DFT results

compound, method, remark, result
Fm-3m nickel(100)/P4/nmm bismuth oxyfluoride (001), r2SCAN+rVV10, -, shortest nearest-neighbour distance across the interface 2.03 Å; interface dipole 1.05 eV
β-Ga2O3/β-AlIn0.5Ga0.5O3 on β-Ga2O3(001), a dielectric-dependent hybrid + SOC, this method failed a lab check: barrier for holes, ΔEv (first layer relative to the second layer) -0.0650 eV